MgCu2Se2(10-11) (R-3m, No. 166) (10.0 Å film) was studied in MS2, where its electron affinity equals 4.31 eV. Within TASK, a nanosheet of PH4I (P4/nmm, No. 129) (1 layer) is found to have an electron affinity of 1.20 eV. Within PBEsol, Cs2Rb2OAt2(100) (I4/mmm, No. 139) (5.7 Å film) is found to have an electron affinity of 1.71 eV. HgGeSe(010) (P2_1/m, No. 11) (4.0 Å film) was studied in PBEsol, where its electron affinity equals 4.00 eV.